First-principles data

Q: What does r2SCAN+rVV10 give for TlRhSn2S6 in Cmcm?
A: The energy released on O2 uptake is 4.19 eV per molecule and the O2 uptake by weight in the first reaction step is 6.5 %.

Task: estimate the r2SCAN+rVV10 result for orthorhombic Cs2Cd3Te4 in Ibam.
Answer: energy released on O2 uptake 3.63 eV per molecule and O2 uptake by weight in the first reaction step 17.2 %

Q: What does r2SCAN+rVV10 give for orthorhombic Sr2GeSe4 in Ama2?
A: The energy released on O2 uptake is 5.17 eV per molecule and the O2 uptake by weight in the first reaction step is 1.4 %.

Task: estimate the r2SCAN meta-GGA result for triclinic ZnGe2P2 in P1 (remark: the crystal is unstable).
Answer: energy released on O2 uptake 6.31 eV per molecule

Task: estimate the r2SCAN meta-GGA result for Dy4N2Se3 in C2/m.
Answer: energy released on O2 uptake 8.11 eV per molecule and O2 uptake by weight in the first reaction step 2.1 %

Q: What does r2SCAN+rVV10 give for monoclinic LiCuGa2Se4 in Pc (remark: the crystal is unstable)?
A: The energy released on O2 uptake is 4.97 eV per molecule.

Q: What does r2SCAN+rVV10 give for orthorhombic K2CuNbSe4 in Fddd?
A: The energy released on O2 uptake is 5.59 eV per molecule and the O2 uptake by weight in the first reaction step is 5.6 %.

Task: estimate the r2SCAN+rVV10 result for HgTe in Pnma (remark: the crystal is unstable).
Answer: energy released on O2 uptake 3.18 eV per molecule

Task: estimate the r2SCAN meta-GGA result for tetragonal LaYOs4P4 in P4/mmm (species: O2).
Answer: energy released on O2 uptake 9.41 eV per molecule and O2 uptake by weight in the first reaction step 1.4 %

Task: estimate the r2SCAN+rVV10 result for ZnGe5As2 in P-4m2 (remark: the crystal is unstable).
Answer: energy released on O2 uptake 5.75 eV per molecule

Task: estimate the r2SCAN+rVV10 result for orthorhombic K2Te3 in Pnma.
Answer: energy released on O2 uptake 3.86 eV per molecule and O2 uptake by weight in the first reaction step 5.2 %

Q: What does r2SCAN meta-GGA give for hexagonal GdPdSb in P6_3mc?
A: The energy released on O2 uptake is 8.76 eV per molecule and the O2 uptake by weight in the first reaction step is 6.2 %.

Task: estimate the r2SCAN meta-GGA result for tetragonal LiDySb2 in P4/nmm.
Answer: energy released on O2 uptake 9.53 eV per molecule and O2 uptake by weight in the first reaction step 2.6 %

Q: What does r2SCAN meta-GGA give for tetragonal ZnGeN2 in P-42c (remark: the crystal is unstable)?
A: The energy released on O2 uptake is 5.08 eV per molecule.

Q: What does r2SCAN+rVV10 give for rhombohedral Tl3SbS3 in R3m?
A: The energy released on O2 uptake is 4.27 eV per molecule and the O2 uptake by weight in the first reaction step is 7.7 %.

Task: estimate the r2SCAN+rVV10 result for orthorhombic K2CuInP2 in Ibam (remark: the crystal is unstable).
Answer: energy released on O2 uptake 9.66 eV per molecule

Task: estimate the r2SCAN+rVV10 result for orthorhombic TlIrSe3 in Cmcm (remark: the crystal is unstable).
Answer: energy released on O2 uptake 3.12 eV per molecule

Task: estimate the r2SCAN meta-GGA result for trigonal BaCd2P2 in P-3m1.
Answer: energy released on O2 uptake 7.78 eV per molecule and O2 uptake by weight in the first reaction step 10.1 %

Q: What does r2SCAN meta-GGA give for tetragonal CdZnS2 in I-42d?
A: The energy released on O2 uptake is 3.81 eV per molecule and the O2 uptake by weight in the first reaction step is 26.5 %.

Q: What does r2SCAN+rVV10 give for vulcanite CuTe?
A: The energy released on O2 uptake is 3.30 eV per molecule and the O2 uptake by weight in the first reaction step is 7.2 %.

Task: estimate the r2SCAN+rVV10 result for monoclinic KLa2CuTe6 in C2/c (remark: the crystal is unstable).
Answer: energy released on O2 uptake 8.56 eV per molecule

Task: estimate the r2SCAN meta-GGA result for tetragonal Cu3PS4 in I-42m (remark: the crystal is unstable).
Answer: energy released on O2 uptake 4.94 eV per molecule

Q: What does r2SCAN+rVV10 give for orthorhombic HgAu2Se2 in Cmce (remark: the crystal is unstable)?
A: The energy released on O2 uptake is 2.47 eV per molecule.

Task: estimate the r2SCAN meta-GGA result for orthorhombic CuNI in Pnnm (remark: the crystal is unstable).
Answer: energy released on O2 uptake 3.22 eV per molecule

Task: estimate the r2SCAN meta-GGA result for orthorhombic SrTc2N4 in Cmm2.
Answer: energy released on O2 uptake 5.57 eV per molecule and O2 uptake by weight in the first reaction step 14.1 %

Task: estimate the r2SCAN+rVV10 result for monoclinic AgAuSe3 in C2/c (remark: the crystal is unstable).
Answer: energy released on O2 uptake 3.11 eV per molecule

Q: What does r2SCAN+rVV10 give for monoclinic Cs4Ra2SnAs4 in Cc?
A: The energy released on O2 uptake is 7.09 eV per molecule and the O2 uptake by weight in the first reaction step is 0.8 %.

Task: estimate the r2SCAN meta-GGA result for BaS3 in P-421m.
Answer: energy released on O2 uptake 4.79 eV per molecule and O2 uptake by weight in the first reaction step 27.4 %

Task: estimate the r2SCAN meta-GGA result for stannite-type CuZn2InS4 (remark: the crystal is unstable).
Answer: energy released on O2 uptake 3.89 eV per molecule

Task: estimate the r2SCAN meta-GGA result for spinel LiTi2O4 (species: O2).
Answer: energy released on O2 uptake 7.52 eV per molecule and O2 uptake by weight in the first reaction step 3.4 %

Task: estimate the r2SCAN meta-GGA result for triclinic Cu2AsP3 in P-1.
Answer: energy released on O2 uptake 5.79 eV per molecule

Task: estimate the r2SCAN meta-GGA result for Ba2RhNbO6 in Fm-3m (species: O2, start: crystal).
Answer: energy released on O2 uptake 0.83 eV per molecule and O2 uptake by weight in the first reaction step 1.4 %